DFT results

r2SCAN gives orthorhombic AuK2O2Rb (#58) an electron density of states mass of 2.3 m_e, an effective density of conduction states at 300 K of 8.9e+19 per cm³, a distance to the next conduction band of 0.00 eV, a hole mass of 14 m_e, a hole density of states mass of 19 m_e and an effective density of valence states at 300 K of 2.1e+21 per cm³.
r2SCAN+U+rVV10 predicts that K$_3$Tl$_3$CrBr$_8$ (C2/m) has an electron density of states mass of 3.4 m_e, an effective density of conduction states at 300 K of 1.6e+20 per cm³, a distance to the next conduction band of its spin of 1.40 eV, a distance to the conduction bottom of the other spin of 1.43 eV, a hole mass of 12 m_e and a hole density of states mass of 4.6 m_e.